DFT results

Compound; Symmetry; Case; Theory; Result
triclinic Mg₂TiO₄ (magnesium orthotitanate); P-1; -; mBJ; computed E_gap 3.81 eV
tetragonal iridium germanide (Ir₅Ge₇); I4mm; neutral Ir on the Ge site (IrGe) (5-fold site), 36-atom cell; HSE06 hybrid DFT; density of states N(E) averaged over approximately EF ± 0.4 eV 0.298 states/eV per atom